The (001) facet of epsilon-Ti₂N in P4₂/mnm (7.6 Å thick film) was studied in PBE, where its γ_surf equals 2.67 J/m2.
Within PBE, the (001) facet of PdF2-type MgF₂ (7.4 Å thick film) (remark: doubtful: it includes the strain energy of another functional's geometry) is found to have a γ_surf of 0.74 J/m2.